First-principles data

formula, space group, system, method, remark, result
W, "Pm-3n, cubic", "Be_W, lowest-energy inequivalent site", DFT (r2SCAN), -, Bader charge on Be 1.01 e; local magnetic moment on Be 0 μ_B; relaxation volume ΔV_rel -6.6 Å³; nearest Be–W separation 2.77 angstrom
alpha-BeO, -, "F_O–F_O pair, charge state 0", DFT (r2SCAN), leaves out electrons in basins with no nucleus, "net atomic charge from Bader analysis for one Be atom 2.9 Å from the center of the defect 1.73 e; net atomic charge from Bader analysis for one O atom 3.0 Å from the center of the defect -1.73 e; Be QTAIM charge (single atom, 3.0 Å from the defect centre, lower-valued of 2 site types there) 1.41 e; partial charge q from Bader analysis of one Be atom 3.0 Å away from the defect center, the higher in signed value of 2 types there 1.72 e; net atomic charge from Bader analysis for one O atom 3.4 Å from the center of the defect -1.72 e; average partial charge from Bader analysis of 2 oxygen atoms 3.6 Å away from the defect center -1.72 e"
Au, Fm-3m, "Be migration by the vacancy mechanism, on Au's site, paired with a vacancy of Au", DFT (r2SCAN), -, Bader charge on Be at the saddle point 1.57 e; m_Be at the TS 0 μ_B; transition-state relaxation volume -11.0 Å³; minimum Be-Au distance at the transition state 2.35 angstrom
Ni2Si, "Pnma, orthorhombic", Be_Si, DFT (r2SCAN), -, Bader charge on Be 1.51 e; local magnetic moment on Be 0 μ_B; relaxation volume ΔV_rel -4.0 Å³; nearest Be–Ni separation 2.26 angstrom
NiSi, "Pnma, orthorhombic", Be_Ni, DFT (r2SCAN), -, Bader charge on Be 1.49 e; local magnetic moment on Be 0 μ_B; relaxation volume ΔV_rel 0.4 Å³; nearest Be–Si separation 2.30 angstrom; nearest Be–Ni separation 2.56 angstrom
RuSi, Pm-3m, Be migration by the interstitial mechanism, DFT (r2SCAN), -, Bader charge on Be at the saddle point 1.52 e; m_Be at the TS 0 μ_B; transition-state relaxation volume 14.5 Å³; minimum Be-Si distance at the transition state 1.97 angstrom; minimum Be-Ru distance at the transition state 2.00 angstrom
wurtzite GaN, -, "In_Ga–Be_Ga pair, charge -1, atom: Be with 4 N at 1.78 to 1.85 Å, part of the defect", DFT (r2SCAN), -, ground-state Bader charge of Be 1.71 e
β-Ga2O3, -, "Cl_O–Be_Ga pair, charge +2, on the O site with 3 Ga at 1.84 to 1.94 Å and the Ga site with 4 O at 1.84 to 1.87 Å, atom: Be with 3 O at 1.57 to 1.62 Å and 1 Cl at 2.31 Å, part of the defect", DFT (r2SCAN), the ground state's spin is unsure, ground-state Bader charge of Be 1.73 e